DFT results

At the r2SCAN level, Fe4Co3Si3 (R3m) shows a volume of 10.7 Å³/atom.
According to r2SCAN, the (10-11) surface plane of scandium palladium germanide (ScPdGe) (No. 189) has a surface energy of 1.58 J/m2.
According to r2SCAN, the (11-5) surface plane of Pd-Au compound Pd₃Au₁₃ (No. 12) has a surface energy of 1.01 J/m2.
According to r2SCAN+rVV10, CsCd2Cl5 (Cmcm) has a net magnetic moment of 0.00 μB/atom.
At the r2SCAN level, the (11-2) surface of Ag5Al4 (P-1) shows a surface energy of 0.91 J/m2.
According to r2SCAN+rVV10, barium cadmium arsenide (Ba₂CdAs₂) (No. 72) has a net magnetic moment of 0.00 μB/atom.
According to r2SCAN+rVV10, potassium silver telluride (KAgTe) (No. 62) has a shear modulus of 18 GPa and a Young's modulus of 47 GPa.
According to r2SCAN, tantalum iron silicide (TaFeSi₂) (No. 71) has a formation energy of -0.43 eV/atom.